{"compound": "GaRb4I5(100) surface", "space_group": "I4, No. 79", "system": "16.9 Å thick layer", "method": "WC", "calculated electronic band gap [eV]": 3.2}
{"compound": "PtRhSr6", "space_group": "P-31c, No. 163", "system": "neutral native Pt interstitial (Pt_i), 32 atoms per supercell", "method": "HSE06 hybrid DFT", "electronic density of states near the Fermi level (within about 0.4 eV) [states/eV per atom]": 0.488}
{"compound": "Cu2Pt3Mo", "space_group": "P4/mmm, No. 123", "method": "r2SCAN-L", "electronic density of states near the Fermi level (within about 0.2 eV) [states/eV per atom]": 0.616}
{"compound": "aluminum niobate", "space_group": "C2/c, No. 15", "method": "SevenNet-0 (machine-learned potential)", "compression modulus [GPa]": 215}
{"compound": "Al2Rh6B(111) surface", "space_group": "Fm-3m, No. 225", "system": "9.0 Å thick layer", "method": "r2SCAN meta-GGA", "E_surf [J m-2]": 2.0}
{"compound": "AlGa2In4P7", "space_group": "R3m, No. 160", "system": "Hg-on-In substitution (Hg_In) (site 3 of 4), 1 out of 12", "method": "DFT (PBEsol)", "remark": "doubtful: it relaxed to a cell whose proportions differ from the given one's by over 8%", "energy of substitution [eV]": 1.3}
{"compound": "Au2MnMg(110) surface", "space_group": "P4/mmm, No. 123", "system": "9.1 Å thick layer", "method": "mBEEF", "remark": "doubtful: it includes the strain energy of another functional's geometry", "E_surf [J m-2]": 1.0}
{"compound": "TiAu2", "space_group": "I4/mmm", "system": "(101) surface, 15.8 Å film", "method": "vdW-DF2", "electronic density of states near the Fermi level (within about 0.2 eV) [states/eV per atom]": 0.774, "spin polarisation near the Fermi level [%]": 21.04, "largest local magnetic moment (spin contribution) [μ_B]": 0.547}
{"compound": "SnGe5Si8", "space_group": "Imm2, No. 44", "system": "As-on-Ge substitution (As_Ge) (site 3 of 5), 1 out of 10", "method": "r2SCAN meta-GGA", "remark": "doubtful", "energy of substitution [eV]": 0.6}
{"compound": "Ni3MnSc2", "space_group": "P63/mmc, No. 194", "method": "r2SCAN meta-GGA", "remark": "doubtful", "ΔEf [eV per atom]": -0.4}
{"compound": "AlZn2Cu", "system": "(100)-cut slab, ~9 Å thick, indexed on the ordered crystal's axes, outermost Al replaced by Au", "method": "r2SCAN meta-GGA", "remark": "doubtful", "electronic density of states near the Fermi level (within about 0.2 eV) [states/eV per atom]": 0.268}
{"compound": "PdPt3Ni4Ge2Ti2", "space_group": "I4mm, No. 107", "method": "MACE-MPA-0 (machine-learned potential)", "remark": "doubtful: the cell and its end members may not have kept one structure", "ΔE_mix vs. P4mm Pd2Ni2GeTi and P4mm Pt2Ni2GeTi [meV atom⁻¹]": -18.24}
{"compound": "Al6MoNb", "space_group": "C2/m, No. 12", "method": "HSE06 hybrid DFT", "electronic density of states near the Fermi level (within about 0.4 eV) [states/eV per atom]": 0.145, "spin polarisation near the Fermi level [%]": 13.39, "largest local magnetic moment (spin contribution) [μ_B]": 0.591}
{"compound": "NiAg2CuO4", "space_group": "P2/m", "system": "Mg substituting for Ni, 1 in 4", "method": "DFT (PBEsol)", "electronic density of states near the Fermi level (within about 0.4 eV) [states/eV per atom]": 0.465, "spin polarisation near the Fermi level [%]": -11.64, "net spin magnetization integrated over the cell [μ_B]": 4.209, "largest local magnetic moment (spin contribution) [μ_B]": 0.569}
{"compound": "TaS2H", "space_group": "R3m, No. 160", "system": "P-on-S substitution (P_S) (site 1 of 2), 1 out of 14", "method": "r2SCAN+D3(BJ)", "energy of substitution [eV]": 2.6}
{"compound": "In5Ag9", "space_group": "P3m1, No. 156", "method": "OFR2", "remark": "doubtful: it includes the strain energy of another functional's geometry", "ΔEf [eV per atom]": 0.1}
{"compound": "Pt8Cu", "space_group": "I4/mmm", "method": "PET-OMat-S (machine-learned potential)", "C44 [GPa]": 78.95, "Poisson's ratio from the Hill-averaged bulk and shear moduli": 0.385}
{"compound": "Ti2WO6(10-10) surface", "space_group": "P-31m, No. 162", "system": "17.2 Å thick layer", "method": "DFT-LDA", "electronic density of states near the Fermi level (within about 0.2 eV) [states/eV per atom]": 0.723, "spin polarisation near the Fermi level [%]": 2.41, "largest local magnetic moment (spin contribution) [μ_B]": 0.333}
{"compound": "Ga2CoZr6", "space_group": "P-62m, No. 189", "system": "Ta-on-Zr substitution (Ta_Zr) (14-fold site), x_Ta = 16.7%", "method": "WC", "electronic density of states near the Fermi level (within about 0.4 eV) [states/eV per atom]": 1.039}
{"compound": "Pd4Te(110) surface", "space_group": "P-421c, No. 114", "system": "15.2 Å thick layer", "method": "optB88-vdW", "electronic density of states near the Fermi level (within about 0.2 eV) [states/eV per atom]": 0.795}
{"compound": "Ni4Rh(110) surface", "space_group": "I4/mmm, No. 139", "system": "7.2 Å thick layer", "method": "DFT (PBEsol)", "E_surf [J m-2]": 2.5}
{"compound": "Ni7B3", "space_group": "P63mc, No. 186", "system": "neutral Ni vacancy (V_Ni) (site 1 of 3), B-rich case, periodic cell with 40 atoms", "method": "r2SCAN meta-GGA", "E_f [eV]": 1.4}
{"compound": "ilmenite-type ZnTiO3", "space_group": "R-3", "system": "Ir substituting for Zn, 1 in 14", "method": "HSE06 hybrid DFT", "calculated widest band gap in the vicinity of the Fermi level [eV]": 2.675, "calculated highest occupied to lowest unoccupied eigenvalue gap [eV]": 0.000, "net spin magnetization integrated over the cell [μ_B]": 1, "largest local magnetic moment (spin contribution) [μ_B]": 0.132, "lab value": "undoped ZnTiO3 (R-3): band gap 3.06 eV"}
{"compound": "YPt2In", "space_group": "P21/m", "method": "r2SCAN meta-GGA", "volume [Å³ per atom]": 20}
{"compound": "Cu2LaMgSi2", "space_group": "C2/m, No. 12", "system": "neutral La vacancy (V_La), 24-atom simulation cell, with respect to the elemental phases", "method": "HSE06 hybrid DFT", "remark": "doubtful: it includes the strain energy of another functional's geometry", "E_f [eV]": 5.0}
{"compound": "AlFe2Ta", "space_group": "P4/mmm, No. 123", "system": "neutral Fe vacancy (V_Fe), 32-atom simulation cell, with respect to the elemental phases", "method": "DFT (PBEsol)", "E_f [eV]": 1.7}
{"compound": "AlAgCo2", "space_group": "P3m1, No. 156", "method": "DFT (PBEsol)", "isotropic aggregate VP [km/s]": 5.349, "S-wave velocity of the polycrystalline material [km/s]": 2.662, "Debye temperature derived from elastic moduli [K]": 377.5}
{"compound": "nickel germanide", "space_group": "P4/nmm, No. 129", "method": "PBEsol+DMFT", "maximum dynamically screened moment of a d shell in the paramagnetic state [μ_B]": 0.030, "largest instantaneous d-shell magnetic moment [μ_B]": 0.978, "quasiparticle mass enhancement": 1.160}
{"compound": "Ni2PtPdGe2", "space_group": "P21/m, No. 11", "method": "r2SCAN meta-GGA", "avg. distance from Ge to its 9 NNs [angstrom]": 2.504}
{"compound": "InNi2Pu2", "space_group": "P4/mbm, No. 127", "method": "HSEsol", "remark": "not the ground state", "net spin moment [μB per atom]": 2.0}
{"compound": "SnHgCu2Se3Te", "space_group": "Cm, No. 8", "system": "neutral Se vacancy (V_Se) (site 2 of 2), 32-atom simulation cell, with respect to the elemental phases", "method": "DFT (PBEsol)", "E_f [eV]": 1.4}
{"compound": "NpO2", "space_group": "Fm-3m", "system": "(311) surface, 8.0 Å film", "method": "HLE16", "remark": "doubtful", "work function Φ [eV]": 5.2}